DFT results

According to r²SCAN, Na4RhH5 (I4) has a net magnetization of 0.00 μB per atom.
At the r²SCAN+rVV10 level, AuI2Br (P-1) shows a frequency of the softest optical mode at the Brillouin-zone center of 26 1/cm and a maximum zone-center phonon frequency with LO-TO splitting of 210 1/cm.
At the r²SCAN level, Li10Mn2O7 (I-4m2) shows a net magnetization of 0.00 μB per atom.
According to r²SCAN+rVV10, ordered Sn0.5Ge0.5S (Pmn2_1) has a net magnetization of 0.00 μB per atom.